formula  symmetry  case  functional  remark  result
hexagonal Na3Bi  P63/mmc  -  DFT (PBEsol)  -  volume 30.5 Å3/atom
Cu3Au-type TiZn3  -  -  revPBE  -  formation enthalpy -0.18 eV per atom
Cd5 Se4 Te1  Cm, monoclinic  point defect Bi_Cd (next to 4 Se), 1/15 substitution  PET-OMat-S (machine-learned potential)  -  substitutional energy 1.45 eV
HfTi2ZrS8  P2/m  neutral Hf-on-Ti antisite (site 1 of 2), 24-atom cell, from the pure elements  PBE+D3(BJ)  -  defect formation energy -0.87 eV
Bi2 Ga1 In1(001)  P42/nmc, tetragonal  slab thickness = 9.9 Å  PW91  doubtful: it includes the strain energy of another functional's geometry  specific surface energy 0.21 J/m2
AlZrNi2In  Cmmm  -  DFT-LDA  -  volume 15.3 Å3/atom
Al2 As1 Ga2 Sb3  Pm, monoclinic  point defect v_Sb⁰ (site 3 of 3), 32-atom supercell, referenced to the pure elements  PET-OMat-S (machine-learned potential)  -  defect formation energy 2.42 eV
Hf1 Se6 Zr2  P-1, triclinic  point defect Ta_Hf, 1/4 substitution  PBE+D3(BJ)  -  cell length a 3.704 Å; cell parameter along the b axis 6.056 Å; unit-cell edge length c 9.775 Å; mean distance between the dopant and its 6 nearest neighbours 2.604 Å; lattice volume change on a per-atom basis -1.649 %
N3 Nb2 Ta1  R32, rhombohedral  point defect C_N, -1% biaxial strain in the (0001) plane, 1/12 doping  PET-OMat-S (machine-learned potential)  -  substitutional energy 1.45 eV
Y5Ir3  P4/ncc  La substituting for Y (10-fold site), 1 in 20  LAK  doubtful: it includes the strain energy of another functional's geometry  substitutional energy 0.54 eV
Co  Fm-3m  Ag substituting for Co, 1 in 27  DFT (PBE)  -  average DOS within approximately ±0.4 eV of the Fermi level 1.064 states/eV per atom; spin polarization around the Fermi energy -70.21 %; cell spin magnetic moment 43.42 μ_B; largest on-site spin moment 1.780 μ_B
Ge1 Ni4 Si1  Pmn21, orthorhombic  point defect Bi_Si, 1/4 substitution  DFT (PBEsol)  -  substitutional energy 3.17 eV